First-principles data

## La2Au2Zn4InGa in C222
AM05 results
density of states within about 0.4 eV of the Fermi level: 0.620 states/eV per atom

## CuGa₃Sc₂ in Pmm2
AM05 results
density of states within about 0.4 eV of the Fermi level: 0.541 states/eV per atom